{"compound": "VSi2 (vanadium disilicide)", "space_group": "P6_222", "system": "Cu atom occupying a vanadium lattice site", "method": "r2SCAN meta-GGA", "remark": "not checked against measurements", "formation energy relative to the most stable Cu site in the extreme V-rich limit, where a native defect has zero formation energy [eV]": 2.79, "formation energy relative to the most stable Cu site in the extreme Si-rich limit, where a native defect has zero formation energy [eV]": 0.00, "formation energy relative to the most stable Cu site, at the midpoint of the chemical potential range [eV]": 0.16}
{"compound": "interface-adjacent H interstitial in the Al2O3/GaN(0001) heterostructure", "system": "5.1 Å into amorphous Al2O3 from interface 1, Ga face (0001) of GaN against Al2O3, bonded to 1 O at charge +1 and to 1 Al at charge -1", "method": "r2SCAN meta-GGA", "remark": "one site in one model; a metastable level in HSE06; the H stays a proton, with its electrons on the stack's own atoms; the same calculation in HSE06 missed its lab check", "Et − Ev (0/-1), GaN [eV]": 0.64}
{"compound": "gas-phase reaction PtCl3 → PtCl2 + Cl", "method": "PBE0-D3(BJ)", "Pt-Cl bond length to the leaving ligand in the reactant [Å]": 2.189, "Σ(Wiberg-Mayer bond orders) to the leaving ligand": 0.74, "relaxed force constant of the dissociating bond [N/m]": 286, "atoms-in-molecules (AIM) charge on the leaving ligand in the reactant [e]": -0.31, "unrelaxed electronic dissociation energy [kJ mol⁻¹]": 312}
{"compound": "model 3 of the SiO2/Si(001) interface", "system": "Si atom (bonded to 4 O at 1.59 to 1.61 Å; 6.1 Å into the amorphous SiO2 from the interface) in a stack", "method": "HSE06 hybrid DFT", "remark": "one small model of the interface", "ground-state intrinsic atomic orbital (IAO) charge on the silicon atom [e]": 1.86}